{"compound": "Ge3 Ir6 Si1 Y1", "space_group": "P-6m2", "method": "DFT-r2SCAN", "elastic tensor component C11 [GPa]": 389, "elastic tensor component C12 [GPa]": 172, "elastic tensor component C13 [GPa]": 173, "elastic tensor component C33 [GPa]": 358, "elastic tensor component C44 [GPa]": 105}